Calculated properties

AlCu (10-10) surface (space group R-3m, rhombohedral), 4.8 Å slab; PBEsol (remark: doubtful: it includes the strain energy of another functional's geometry); surface energy γ 1.42 J/m2
chalcopyrite ZnGeAs2 (space group I-42d), Cu substituting for Zn, 12.5% Cu; r2SCAN; unit-cell parameter a 5.643 angstrom; c-axis length 11.24 angstrom; average distance from the dopant site to its 4 nearest neighbors 2.365 angstrom; change in average atomic volume -0.789 %